Calculated properties

Q: What does PBE+D3 give for SnSiO4 in Pnc2 (remark: doubtful: it includes the strain energy of another functional's geometry)?
A: The energy of mixing from SnO2 and SiO2 in the Pbcn structure is 105.7 meV/atom.